{"formula": "polar Pca2₁ phase of HfO2 with 6.25 cat.% Ce", "case": "(001) layer under equibiaxial strain of -2%, one Hf30Ce2O64 special quasi-random cell, domain-wall-free polarization reversal through the tetragonal phase", "xc": "r2SCAN", "remark": "the same calculation in r2SCAN+rVV10 missed its lab check; real films switch at far lower fields", "forward intrinsic coercive field (maximum-slope estimate from the switching path) [MV/cm]": 17.3, "theoretical intrinsic coercivity from the steepest slope of the polarization-reversal path, backward [MV/cm]": 17.0}
{"formula": "amorphous Si3N4 with surface densities of 4.3 NH2 and 4.3 NH per nm²", "case": "reaction N-H* + Hf(NEtMe)4 → N-Hf(NEtMe)3* + HNEtMe (Hf(NEtMe)4 = tetrakis(ethylmethylamido)hafnium) at a full inhibitor layer of acetic acid (bound by AcOH + NH2* → C2H3O2* + NH3; 4.3 per nm²), supercell area of 1.16 nm²", "xc": "r2SCAN+rVV10", "remark": "not checked against measurements; crowded by its periodic images; its edge-sharing tetrahedra may be unusually reactive; one patch of a glass that a learned potential made; the slab has a lower form", "ETS − EIS, with the adsorbed state as initial state (IS) [eV]": 1.84}
{"formula": "carbon (C)", "sg": "Fd-3m", "case": "substitutional Ir (Ir_C), defects of charge +1 at 1 × 10²⁰ cm⁻³, no scattering by free electrons or holes", "xc": "PBEsol (partly with r2SCAN force constants) + T-matrix and Boltzmann transport", "remark": "the same calculation in r2SCAN missed its lab check on dopants that give free carriers; from a small supercell, whose images affect the defect strongly", "lattice thermal conductivity at room temperature with a boundary scattering length of 20 nm [W/(m·K)]": 65.0, "lattice thermal conductivity at room temperature with a boundary scattering length of 100 nm [W/(m·K)]": 180, "lattice thermal conductivity at room temperature with a boundary scattering length of 1000 nm [W/(m·K)]": 342}
{"formula": "gadolinium-doped wurtzite AlN (33.3% of cation sites)", "case": "(0001)-oriented film at -2% epitaxial strain, biaxial, one Al32Gd16N48 special quasirandom structure, uniform switching through the hexagonal layered (h-BN-type) phase", "xc": "r2SCAN+rVV10", "remark": "this method missed its lab check; real films switch at far lower fields", "forward intrinsic coercive field (maximum-slope estimate from the switching path) [MV/cm]": 42.9, "theoretical intrinsic coercivity from the steepest slope of the polarization-reversal path, backward [MV/cm]": 41.5}
{"formula": "an isolated pair of neutral P and Re atoms", "case": "lowest electronic state found, spin-unrestricted", "xc": "scalar-relativistic r2SCAN", "⟨S²⟩(R = 1.2 Å)": 2.01, "⟨S²⟩(R = 1.3 Å)": 2.01, "⟨S²⟩(R = 1.4 Å)": 1.00, "⟨S²⟩(R = 1.5 Å)": 1.00, "⟨S²⟩(R = 1.6 Å)": 1.00, "⟨S²⟩(R = 1.8 Å)": 1.00}
{"formula": "H/Si(100)-(2×1) at one H per dimer atom", "case": "MoOF4 adsorbed, supercell area of 1.18 nm²", "xc": "r2SCAN+rVV10", "remark": "not checked against measurements; an electron probably moves on adsorption", "molecular adsorption energy (negative if bound) [eV]": -0.49}
{"formula": "hydroxylated bixbyite In2O3(111), with 3.4 bridging OH per nm²", "case": "C atom (in C9H24HfN3; bonded to 3 H and N; C-N 1.46 Å; one of 2 alike) of the adsorbed product of the step O-H* + Hf(NEtMe)4 → O-Hf(NEtMe)3* + HNEtMe, coverage 0.56 per nm²", "xc": "HSE06 ΔSCF on r2SCAN+rVV10 geometries", "remark": "its lab check passed, but had no case like this; the product may have lower forms", "C 1s binding energy (referenced to the vacuum level of the adsorbate-free surface, calibrated to one measured line) [eV]": 289.74}
{"formula": "P-4m2 Si3Ge with 12.5% P substitution on the Ge sublattice (1.5×10²¹ cm⁻³)", "case": "atomically ordered alloy, neutral dopants on a regular lattice, r2SCAN cell of the dopant-free crystal, SOC off", "xc": "HSE06 on r2SCAN geometries", "remark": "not checked against measurements; the sampled k-points may miss some valleys", "Fermi level position above the CBM (pristine host, same electron density, compensating jellium) [eV]": 0.549}